Crystal & Symmetry & Method & Remark & Magnetization M [μB per atom] \\
\hline
As2 Cs1 Rh2 & I4/mmm, No. 139 & DFT (PBE) & - & 0.00 \\
Cu3 Se2 Tl1 & C2/m, No. 12 & HSE06 hybrid DFT & - & 0.00 \\
Al1 Pt2 Zr1 & Fm-3m, No. 225 & r2SCAN meta-GGA & - & 0.00 \\
F16 Li4 O7 Re4 Se1 & P1, No. 1 & r2SCAN+rVV10 & - & 0.00 \\
ordered LiBa$_{0.5}$Ca$_{0.5}$H$_3$ & P4/mmm, No. 123 & r2SCAN meta-GGA & - & 0.00 \\
double perovskite Cs$_2$NaErCl$_6$ & - & r2SCAN+rVV10 & 4f moments left out & 0.00 \\
B1 Cu1 Te2 & I-42d, No. 122 & r2SCAN+rVV10 & - & 0.00 \\
Au6 Cs1 Cu4 & P4/mmm, No. 123 & DFT (PBE) & - & 0.00 \\
PaCo3 & Pm-3m & r2SCAN meta-GGA & - & 0.37 \\
Sc2SnSe4 & Pnma & r2SCAN+rVV10 & - & 0.00 \\
N3 Ni1 Th2 & Immm, No. 71 & r2SCAN meta-GGA & the magnetic order is undecided & 0.00 \\
As2 Cd1 O7 Sr1 & P-1, No. 2 & r2SCAN meta-GGA & - & 0.00 \\
B2 Ca1 Rh2 & Fddd, No. 70 & r2SCAN+rVV10 & - & 0.00 \\
Br6 Cs2 Li1 Sc1 & Fm-3m, No. 225 & r2SCAN+rVV10 & - & 0.00 \\
sodium orthovanadate & Pnma, No. 62 & r2SCAN meta-GGA & - & 0.00 \\
Ba2 Ca1 O6 & Immm, No. 71 & r2SCAN+rVV10 & - & 0.00 \\